Ta2GaC [R-3m]
functional: r²SCAN
stiffness matrix element C13: 137.9 GPa
stiffness matrix element C33: 302.7 GPa
stiffness matrix element C44: 30.29 GPa
polycrystalline Poisson's ratio ν (Hill average): 0.358
speed of sound (longitudinal, polycrystalline): 4.663 km/s
vt (polycrystal): 2.196 km/s

trigonal Ga3B3As4Sb2 [P3m1, trigonal], -3.6% (0001) biaxial strain
functional: r²SCAN
average volume per atom: 18.8 Å³/atom